Computed values

* SnGe$_5$ (Imm2, #44), +1.6% biaxial strain in the (100) plane: PBEsol calculated bandgap 0.00 eV